DFT results

With PET-OMat-S (machine-learned potential), we obtain for Pt2TiPdSiGe (#99) a volume of 16 Å³ per atom.
With PBEsol, we obtain for CaMnC2O6 (R-3) a largest spin moment on one atom of 4.481 μB.
With vdW-DF3-opt1, we obtain for Ba2PdGe (barium palladium germanide) (#160) a density of states within about 0.2 eV of the Fermi level of 0.588 states/eV per atom and a mean Fermi velocity of 3.265 10⁵ m/s.
Calculations on a Zn(Nb)^{0} center in intermetallic Ti4Nb4Zn (#139) (pure-element reservoirs, 27-atom supercell) with PBEsol yield a formation energy of 0.0 eV.
With PET-OMat-S (machine-learned potential), we obtain for B2Si2Ge2AsP (P-4) a formation energy of 0.0 eV per atom.
With Stillinger-Weber (force field), we obtain for the Cd2Zn3S4Se(100) surface (#44) (d_slab = 7.9 Å) a surface energy of 1.0 J/m².
With HSE06+BSE, we obtain for Cu3Sc2InO6 (copper scandium indium oxide) (#12) a refractive index at 589 nm with excitons of 2.416.
With r2SCAN, we obtain for a Sb(Se) center in ZnIr2Se4 (zinc iridium selenide) (#141) (1 out of 16) a substitution energy of 1.2 eV.
Calculations on the AuAsTe(010) surface (#8) (d_slab = 8.0 Å) with r2SCAN yield a work function of 4.6 eV.
With r2SCAN+SOC, we obtain for the (001) surface of Rh6Zn5B (Immm) (12.2 Å film) a surface energy of 1.7 J/m².
With HSE06, we obtain for Sb substituting for Zn in ZnWO4 (P2/c) (1 in 4) a net spin moment of the cell of 1 μB and a largest spin moment on one atom of 0.173 μB.
With r2SCAN+D3(BJ), we obtain for RbTi5Se8 (rubidium titanium selenide) (#12) a density of states within about 0.4 eV of the Fermi level of 0.657 states/eV per atom.
Calculations on the intermetallic Sc5HfZn6(010) surface (#65) (d_slab = 14.0 Å) with WC yield a work function of 3.0 eV.
With r2SCAN, we obtain for a Eu(La) center (6-fold site) in weberite-type La3NbO7 (#62) (1 out of 12) a net spin moment of the cell of 6 μB and a largest spin moment on one atom of 5.913 μB.
With HSE06, we obtain for TaPt2 (Pnma) (remark: doubtful: it includes the strain energy of another functional's geometry) a formation energy of -0.9 eV per atom.
Calculations on HfNi2Si2 (hafnium nickel silicide) (#139) with r2SCAN yield a lattice constant a of 3.723 Å and a lattice constant c of 9.628 Å.